{"compound": "dissociation of adsorbed Ta(CH₃O)₄N into adsorbed Ta(CH₃O)₄ and adsorbed N on the N-terminated (10-11) surface of ε-TaN", "method": "rev-vdW-DF2", "remark": "this method missed its lab check; the saddle has no imaginary mode on a rigid slab; the barrier may be too low, as DFT didn't follow the whole path", "reaction barrier measured from the adsorbed reactant [eV]": 0.69}
{"compound": "a 2-atom Ta cluster on monolayer MoTe2", "system": "lowest form found, unreacted with the surface", "method": "PBEsol", "remark": "the same calculation in r2SCAN+rVV10 missed its lab check; rests on an intact structure that is metastable against reacting with the surface; a cluster changed between flat and heaped in this method; the heaped form may be barely stable, or a saddle", "energy per atom to break the cluster up completely into isolated adatoms on the surface [eV]": 1.55, "dissociation energy for loss of one atom as an isolated adatom [eV]": 3.10}
{"compound": "bare Ru(0001) surface", "system": "C atom (in C5O5W; bonded to O and W; one of 3 alike) of the adsorbed product of the step W(CO)6 → W(CO)5* + CO*, at a coverage of 0.99/nm²", "method": "r2SCAN+rVV10", "remark": "the product may have lower forms", "C-O bond distance [Å]": 1.14, "C-W bond distance [Å]": 2.02, "height z (z = 0 at the top heavy atom of the adsorbate-free surface) [Å]": 4.0}
{"compound": "monoclinic ZrO2", "space_group": "P21/c", "system": "Ca on Zr's site, charge -1, spin 1/2, about C1 symmetry, nucleus: Zr with 7 O at 2.05 to 2.24 Å, 2.22 Å from the atom with the most spin", "method": "r2SCAN on HSE06 geometries", "remark": "this charge is never the stable one; the isotropic part is numerically unsure by about 3 MHz; the isotropic part lacks core polarization; in a test radical the isotropic part was over 25% off the all-electron value", "⁹¹Zr isotropic hyperfine coupling constant [MHz]": 9.21}
{"compound": "SiF4 over fluorinated rutile SnO2(110) bearing F at 4.7 nm⁻² in terminal and 4.7 nm⁻² in bridging sites", "system": "adsorbed without dissociation, 0.78/nm²", "method": "r2SCAN+rVV10", "sum of the net atomic Bader charges over the adsorbate [e]": 0.00, "adsorption-induced vacuum level shift [eV]": 0.00}
{"compound": "single W adatom on bare CoSi2(111), ending in a Si-Co-Si trilayer", "method": "r2SCAN+rVV10", "closest Co separation at the diffusion saddle point (lowest-barrier hop) [Å]": 2.16, "adatom height at the transition state of the easiest hop, relative to the clean surface's outermost atom [Å]": 1.30, "Bader charge at the saddle point for the most favorable hop [e]": 0.23, "absolute Hirshfeld spin moment of the adatom at the saddle point of the easiest hop [μB]": 1.40}
{"compound": "gaseous MgCl(OSiMe3)", "system": "name: chloro(trimethylsiloxo)magnesium", "method": "G0W0@ωB97X-D3(BJ)//ωB97X-D3(BJ)", "remark": "not checked against measurements", "binding energy of occupied level 8 counted down from the HOMO, degenerate levels counted once [eV]": 14.3, "binding energy of occupied level 9 counted down from the HOMO, degenerate levels counted once [eV]": 16.1, "binding energy of occupied level 10 counted down from the HOMO, degenerate levels counted once [eV]": 21.9, "binding energy of occupied level 11 counted down from the HOMO, degenerate levels counted once [eV]": 22.7, "binding energy of occupied level 12 counted down from the HOMO, degenerate levels counted once [eV]": 24.2, "binding energy of occupied level 13 counted down from the HOMO, degenerate levels counted once [eV]": 28.7}
{"compound": "amorphous Al2O3 with a surface OH concentration of 7.2 × 10¹⁴ cm⁻²", "system": "etch step *Al + *OH + HF(g) → *Al-F + H2O(g) (HF turning OH into H2O), A = 1.11 nm² per surface cell", "method": "ωB97M-V//r2SCAN+rVV10", "remark": "not checked against measurements; one patch of a glass that a learned potential made; other bonds change too; the surface is metastable, as it has a lower form", "reactant adsorption energy before reaction (negative means binding) [eV]": -0.90, "E_rxn, isolated reactants to isolated products [eV]": 0.04, "reaction energy before product desorption, relative to the separated reactants [eV]": -0.74}